{"formula": "single oxygen vacancy co-decorated with H and F near the amorphous HfO2/amorphous SiO2 heterointerface", "case": "0.3 Å into the amorphous HfO2 from interface 1", "xc": "TASK", "remark": "one site in one model; the same calculation in HSE06 missed its lab check", "transition level above valence band of amorphous HfO2 (+2/0) [eV]": 2.45}
{"formula": "O vacancy in the vicinity of the a-Al2O3/a-HfO2 interface", "case": "0.1 Å into the amorphous Al2O3 from interface 1", "xc": "TASK", "remark": "one site in one model; a metastable level in HSE06; the same calculation in HSE06 missed its lab check", "transition level above valence band of amorphous HfO2 (0/-1) [eV]": 4.48}